Calculated properties

Rb2CaMgAs2 (P-4m2); SOGGA; V/N: 30.7 Å^3/atom
Mo2Sn3Pb (Fmm2); DFT (r2SCAN); N(E) within ~0.4 eV of EF: 0.465 states/eV per atom; highest Gamma-point phonon wavenumber of the calculated cell: 212.3 cm-1; ΔE_mix vs. I4/mcm MoSn2 and I4/mcm MoPb2: 10.81 meV atom⁻¹
GaAl3Sb3As (Pmm2), +0.75% biaxial strain in the (100) plane; DFT (PBEsol); frequency of the lowest Γ-point optical mode (negative values denote imaginary frequencies): 57.59 cm-1
Mo2RhNi (P4/mmm); DFT (r2SCAN); e-ph resistivity at 300 K (I ∥ ab): 14.55 μΩ cm; phonon-induced electrical resistivity in the c direction at 300 K: 21.72 μΩ cm; electron-phonon coupling strength λ: 0.517; electron MFP at 300 K: 7.014 nm
K4ZnBiSb (R3m); PET-OMAD-S (machine-learned potential); VRH shear modulus G: 5.70 GPa; VRH Young's modulus: 14.83 GPa; highest Gamma-point phonon wavenumber of the calculated cell: 269.8 cm-1; ΔE_mix vs. R-3m K4ZnSb2 and R-3m K4ZnBi2: 0.156 meV atom⁻¹; Poisson's ratio (Voigt–Reuss–Hill average): 0.300
CdHg3O4 (Pm-3m); PET-OMAD-S (machine-learned potential); highest Gamma-point phonon wavenumber of the calculated cell: 328.2 cm-1
YNiGa (P-6m2); optPBE-vdW; E_f: -0.63 eV atom⁻¹
AgInSn (P2/m); BEEF-vdW; V/N: 25.0 Å^3/atom
CaMgCd2O4 (Cmmm); DD-r²SCANH; calculated electronic band gap: 2.84 eV
rhombohedral BaTiO3, +3% biaxial strain in the (10-10) plane, other dimensions held; hybrid DFT (HSE06); calculated electronic band gap: 4.14 eV; vs lab value: unstrained BaTiO3 (perovskite, P4mm): band gap 3.3 eV (approximate)
Bi4Se3O4 (Amm2); hybrid DFT (HSE06); calculated lowest direct bandgap: 1.642 eV
Ti2ZnSn (I4/mmm); DFT (r2SCAN); length of lattice vector a: 4.054 Å; length of lattice vector c: 8.282 Å; ρ_calc: 6.826 g/cm3; mean nearest-neighbour distance: 2.867 Å
ordered Sr0.75Ba0.25O (Pm-3m); hybrid DFT (HSE06); E_f: -2.67 eV atom⁻¹
CrTiSi3C5 (P3m1), -0.5% biaxial strain in the (0001) plane; DFT (r2SCAN); magnetic moment per atom: 0.20 μB/atom
Sr4ZnAu (P4/mmm); hybrid DFT (HSE06); V/N: 40.4 Å^3/atom
ordered Sr0.5Ca0.5IrFeSn2 (C222); DFT (r2SCAN) (remark: not the ground state); V/N: 22.2 Å^3/atom
Ta3MoSi2 (Cmmm); DFT (PBEsol); E_f: -0.27 eV atom⁻¹
Hf2C (P-31m); hybrid DFT (HSE06); calculated electronic band gap: 0.00 eV
RhAl5 (I4/mcm); DFT (PBEsol); e-ph resistivity at 300 K (I ∥ ab): 35.73 μΩ cm; phonon-induced electrical resistivity in the c direction at 300 K: 34.32 μΩ cm; electron-phonon coupling strength λ: 0.360; electron MFP at 300 K: 6.631 nm
ZrNbGe2Sb2 (P4mm), -1% biaxial strain in the (001) plane; MACE-MPA-0 (machine-learned potential); elastic strain energy: 3.638 meV atom⁻¹; average in-plane stress (tensile positive): -2.954 GPa
ZnHg5S2Te4 (P3m1); Stillinger-Weber (force field); VRH shear modulus G: 16.51 GPa; VRH Young's modulus: 44.58 GPa; C11: 72.37 GPa; C12: 38.72 GPa; C13: 36.54 GPa; C33: 78.04 GPa
BaHfAs2O8 (C2/m), at 16 GPa; DFT (r2SCAN); calculated lowest direct bandgap: 4.502 eV
V3FeO6 (R3); hybrid DFT (HSE06); highest spin moment of any atom: 4.145 μ_B; ΔE_mix vs. R-3c Fe2O3 and R-3c V2O3: -87.30 meV atom⁻¹
ordered Ge0.375Si0.625 (P-4m2), +3.6% biaxial strain in the (110) plane; GFN1-xTB (tight binding); elastic strain energy: 20.36 meV atom⁻¹; average in-plane stress (tensile positive): 3.760 GPa
Cu2Al (Cmmm); DFT (r2SCAN); N(E) within ~0.2 eV of EF: 0.236 states/eV per atom
CdAl4P4Se (R3m); DFT (PBEsol); C13: 45.97 GPa; C33: 154.3 GPa; C44: 31.08 GPa; Poisson's ratio (Voigt–Reuss–Hill average): 0.296; longitudinal acoustic velocity (polycrystalline average): 6.300 km s⁻¹; speed of sound (shear waves, polycrystal): 3.389 km s⁻¹
Ta2ZrV2N5 (P3m1); PET-OMAD-S (machine-learned potential) (remark: without LO-TO splitting); highest-frequency Γ mode without LO–TO splitting: 642 cm-1
Ti8Fe3Ni (P422); DFT (r2SCAN); K0: 150 GPa
Pd7Zn (I4/mmm); MS-B86bl; E_f: -0.17 eV atom⁻¹
Ca4PSbO (I4mm); DFT (PBEsol) (remark: doubtful); static k value: 23.2
LuAgOS (Cmme), on the lattice of LuAuOS; DFT (r2SCAN); frequency of the lowest Γ-point optical mode (negative values denote imaginary frequencies): 15.51 cm-1
AgInTe2 (I-42m), +1% biaxial strain in the (110) plane, other dimensions held; DFT (r2SCAN); mean nearest-neighbour distance: 2.688 Å; minimum distance from In to its nearest neighbors: 2.860 Å; largest In–ligand distance in the first coordination shell: 2.868 Å